hybrid DFT (HSE06) predicts that silicon incorporated on the aluminum sublattice (Si_Al) in Ti2AgAl3 (space group No. 166) (1 out of 12) has a substitution energy of 0.18 eV.
PET-OMat-S (machine-learned potential) predicts that aluminum incorporated on the zinc sublattice (Al_Zn) (next to 12 Zn) in PdZn7 (space group No. 225) (1 out of 28) has a substitution energy of 0.04 eV.
DFT-PBEsol predicts that zirconium incorporated on the niobium sublattice (Zr_Nb) in Nb2Ni (space group No. 140) (1 out of 16) has a substitution energy of -0.14 eV.
optB86b-vdW predicts that zirconium incorporated on the tantalum sublattice (Zr_Ta) in Mg2TaN3 (space group No. 12) (1 out of 6) (remark: doubtful: it includes the strain energy of another functional's geometry) has a substitution energy of 0.55 eV.
DFT-PBEsol gives fluorine incorporated on the hydrogen sublattice (F_H) in a sheet of LuHCl (1 out of 8) a substitution energy of -3.44 eV.
DFT-PBEsol predicts that zinc incorporated on the copper sublattice (Zn_Cu) in RuCu2Al6 (space group No. 164) (1 out of 8) has a substitution energy of 0.36 eV.
mBEEF predicts that chlorine incorporated on the selenium sublattice (Cl_Se) (site 2 of 3) in ordered HfSe1.5Te0.5 (space group No. 6) (1 out of 12) (remark: doubtful: it includes the strain energy of another functional's geometry) has a substitution energy of -0.44 eV.
DFT (r2SCAN) predicts that Sn substituting for Al in CuAlSSe (space group I212121) (1 in 8) has a substitution energy of 2.78 eV.
SCAN+rVV10 predicts that sulfur incorporated on the selenium sublattice (S_Se) (site 1 of 2) in a sheet of ReSeTe (1 out of 12) (remark: doubtful: it includes the strain energy of another functional's geometry) has a substitution energy of -0.43 eV.
hybrid DFT (HSE06) predicts that zirconium incorporated on the titanium sublattice (Zr_Ti) in TiSi2C3 (space group No. 156) (1 out of 9) (remark: doubtful: it includes the strain energy of another functional's geometry) has a substitution energy of 0.80 eV.
SevenNet-0 (machine-learned potential) predicts that germanium incorporated on the gallium sublattice (Ge_Ga) (8-fold site) in Zr5Ga4 (space group No. 193) (1 out of 16) has a substitution energy of -0.66 eV.
hybrid DFT (HSE06) gives niobium incorporated on the zirconium sublattice (Nb_Zr) (site 1 of 2) in Zr3MoRu2Si3 (space group No. 8) (1 out of 9) a substitution energy of 0.80 eV.
hybrid DFT (HSE06) predicts that arsenic incorporated on the tellurium sublattice (As_Te) (site 1 of 3) in WMoSTe3 (space group No. 8) (1 out of 12) (remark: doubtful: it includes the strain energy of another functional's geometry) has a substitution energy of 0.87 eV.
DFT (r2SCAN) gives Li substituting for Zn (site 2 of 3) in Ca2Pt3PdZn4 (space group P-4m2) (1 in 16) a substitution energy of 0.16 eV.
hybrid DFT (HSE06) predicts that carbon incorporated on the nitrogen sublattice (C_N) (site 1 of 2) in Y5ZrN6 (space group No. 12) (1 out of 18) has a substitution energy of 2.64 eV.
PET-OMAD-S (machine-learned potential) predicts that rhenium incorporated on the iridium sublattice (Re_Ir) in Nb3Ir (space group No. 223) (1 out of 8) has a substitution energy of 0.99 eV.
DFT (LDA) gives bismuth incorporated on the calcium sublattice (Bi_Ca) in scheelite CaWO4 (1 out of 8) (remark: doubtful: it includes the strain energy of another functional's geometry) a substitution energy of 6.44 eV.
DFT-PBEsol predicts that Li substituting for Pd (site 3 of 5) in Pd12Au3Bi (space group P4/mmm) (1 in 24) has a substitution energy of -1.05 eV.
PET-OMat-S+D3(BJ) (machine-learned potential) gives silicon incorporated on the phosphorus sublattice (Si_P) (4-fold site) in Na3Ca3AlP4 (space group No. 186) (1 out of 16) a substitution energy of 2.31 eV.
DFT (LDA) gives zirconium incorporated on the calcium sublattice (Zr_Ca) in CaYNi2As2 (space group No. 164) (1 out of 4) (remark: doubtful: it includes the strain energy of another functional's geometry) a substitution energy of 0.08 eV.
r2SCAN+rVV10 predicts that zinc incorporated on the silver sublattice (Zn_Ag) (site 2 of 2) in Ag2SbAlTe4 (space group No. 82) (1 out of 10) (remark: doubtful: it relaxed to a cell whose proportions differ from the given one's by over 8%) has a substitution energy of -0.29 eV.
SG4 predicts that germanium incorporated on the silicon sublattice (Ge_Si) (next to 6 Ti and 3 Zr) in ZrTiSi (space group No. 157) (1 out of 9) has a substitution energy of 0.25 eV.
hybrid DFT (HSE06) gives phosphorus incorporated on the sulfur sublattice (P_S) (next to 4 Zn) in Mg2Zn3S4Se (space group No. 119) (1 out of 12) a substitution energy of 2.83 eV.
WC gives Ga substituting for Cd in cubic RbCdF3 (space group Pm-3m) (1 in 7) (remark: doubtful: it includes the strain energy of another functional's geometry) a substitution energy of -0.32 eV.
r2SCAN+D3(BJ) predicts that arsenic incorporated on the antimony sublattice (As_Sb) (site 1 of 3) in ordered InP0.625Sb0.375 (space group No. 6) (1 out of 6) has a substitution energy of -0.58 eV.
DFT (r2SCAN) predicts that barium incorporated on the zirconium sublattice (Ba_Zr) in ZrO2 (space group No. 29) (1 out of 16) (remark: doubtful: two programs disagree under PBEsol) has a substitution energy of 7.82 eV.
r2SCAN+SOC gives zinc incorporated on the germanium sublattice (Zn_Ge) (5-fold site) in La2ScRh4Ge3 (space group No. 21) (1 out of 9) (remark: doubtful: it includes the strain energy of another functional's geometry) a substitution energy of 1.27 eV.
r2SCAN+SOC predicts that Ge substituting for Ga in Zr2InGa2 (space group P4/mbm) (1 in 12) (remark: doubtful: it includes the strain energy of another functional's geometry) has a substitution energy of 0.15 eV.
DFT-PBEsol predicts that iridium incorporated on the zirconium sublattice (Ir_Zr) in Zr2Si (space group No. 140) (1 out of 16) has a substitution energy of 0.64 eV.
DFT-PBEsol gives As substituting for N in Zr6N (space group C2/m) (1 in 4) a substitution energy of 3.52 eV.
hybrid DFT (HSE06) gives boron incorporated on the carbon sublattice (B_C) (site 2 of 2) in HfNb2Ti3C6 (space group No. 12) (1 out of 18) (remark: doubtful: it includes the strain energy of another functional's geometry) a substitution energy of 0.61 eV.
DFT (r2SCAN) predicts that Ge substituting for Sn in Mo3SnS6Se2 (space group P3m1) (1 in 4) (remark: doubtful: it includes the strain energy of another functional's geometry) has a substitution energy of 0.11 eV.